{"formula": "diffusion of the pair of substitutional Ag and a vacancy on Si sites along the (112)[1-10] symmetric tilt grain boundary in C11b WSi2", "xc": "DFT-PBEsol", "remark": "not checked against measurements", "E_seg relative to the same defect in bulk WSi2 (negative = bound) [eV]": -2.56}